DFT results

Al$_2$Co$_2$TiW (Pm) was studied in GGA-PBE, where its formation energy per atom equals -0.29 eV atom⁻¹.
C$_2$NbTa (P4/mmm) was studied in revPBE, where its formation energy per atom equals -0.65 eV atom⁻¹.
GaP$_3$Sb$_2$ (P-6m2) was studied in WC, where its formation energy per atom equals 0.24 eV atom⁻¹.
Cd$_3$S$_2$Te (P3m1) was studied in SevenNet-0 (machine-learned potential), where its formation energy per atom equals -0.56 eV atom⁻¹.
N$_2$OSiTi (Cc) was studied in r²SCAN, where its formation energy per atom equals -1.89 eV atom⁻¹.
Within GGA-PBE, HfN$_2$Ti (P4/mmm) is found to have a formation energy per atom of -1.78 eV atom⁻¹.
Hf$_3$N$_4$Nb (Pm-3m) was studied in LDA (remark: doubtful: it includes the strain energy of another functional's geometry), where its formation energy per atom equals -2.20 eV atom⁻¹.
Al$_3$AsSb$_2$ (Cm) was studied in GGA-PBE (remark: doubtful: it includes the strain energy of another functional's geometry), where its formation energy per atom equals -0.24 eV atom⁻¹.
Within SevenNet-l3i5 (machine-learned potential), Na$_2$NbO$_6$Ta (P4/m) is found to have a formation energy per atom of -2.53 eV atom⁻¹.
Within GGA-PBEsol, AgNa$_7$O$_4$ (R-3m) (remark: doubtful: it includes the strain energy of another functional's geometry) is found to have a formation energy per atom of -0.91 eV atom⁻¹.
As$_2$In$_3$P (Imm2) was studied in r²SCAN, where its formation energy per atom equals -0.38 eV atom⁻¹.
cubic Laves phase Al$_2$Lu was studied in r²SCAN, where its formation energy per atom equals -0.55 eV atom⁻¹.
Within PBE+D3(BJ), PtS$_2$Se$_2$Sn (Pm) is found to have a formation energy per atom of -0.41 eV atom⁻¹.
Within GGA-PBE, ZrSi2C2Sn (Imm2) is found to have a formation energy per atom of 0.16 eV atom⁻¹.
Within PET-OMat-S (machine-learned potential), Cd$_3$Ga$_2$Pt$_3$ (Pmm2) is found to have a formation energy per atom of -0.19 eV atom⁻¹.
Within GGA-PBE, As$_4$Sn$_3$ (P6$_3$/m) is found to have a formation energy per atom of 0.15 eV atom⁻¹.
GaInSSe (Pm) was studied in PBE+D3(BJ), where its formation energy per atom equals -0.56 eV atom⁻¹.
Within LDA, Al$_2$GaInO$_6$ (Cm) (remark: doubtful: it includes the strain energy of another functional's geometry) is found to have a formation energy per atom of -2.56 eV atom⁻¹.
Within PBE+D3(BJ), Ag$_5$CuIn$_2$ (Pm) is found to have a formation energy per atom of -0.01 eV atom⁻¹.
Within r²SCAN, bixbyite diindium trioxide (Ia-3) is found to have a formation energy per atom of -1.88 eV atom⁻¹. In the lab, it shows a formation enthalpy of -925.79 kJ/mol (cubic, 298.15 K).
Within GGA-PBE, ErGa$_4$Ni (Cmcm) is found to have a formation energy per atom of -0.52 eV atom⁻¹.
Within SevenNet-l3i5 (machine-learned potential), N$_6$Nb$_3$Ti$_2$Zr (P3m1) is found to have a formation energy per atom of -1.33 eV atom⁻¹.
Ag2FeC2O6 (R-3) was studied in PBE+U, where its formation energy per atom equals -1.37 eV atom⁻¹.
Within r2SCAN+rVV10, L10 iron palladium (remark: doubtful: it includes the strain energy of another functional's geometry) is found to have a formation energy per atom of -0.12 eV atom⁻¹.
Within r²SCAN, Cl$_3$LiTl (Fm-3m) is found to have a formation energy per atom of -1.06 eV atom⁻¹.
Within GGA-PBEsol, WNbO4 (Cmmm) (remark: doubtful: it includes the strain energy of another functional's geometry) is found to have a formation energy per atom of -2.26 eV atom⁻¹.
Within GGA-PBEsol, C$_5$Ge$_3$ (P-43m) is found to have a formation energy per atom of 0.68 eV atom⁻¹.
Within LAK, LiNbO3-type FeInO$_3$ (remark: not the ground state; doubtful: it includes the strain energy of another functional's geometry) is found to have a formation energy per atom of -1.87 eV atom⁻¹.
Within SevenNet-l3i5 (machine-learned potential), GaInSeTe (Ima2) is found to have a formation energy per atom of -0.40 eV atom⁻¹.
Within PET-OMat-S (machine-learned potential), B2 CaCd is found to have a formation energy per atom of -0.36 eV atom⁻¹.
CNTiW (R3m) was studied in PET-OMat-S (machine-learned potential), where its formation energy per atom equals -0.70 eV atom⁻¹.
Within revTPSS, Sn3C2Ge (P3m1) (remark: doubtful: it includes the strain energy of another functional's geometry) is found to have a formation energy per atom of 0.65 eV atom⁻¹.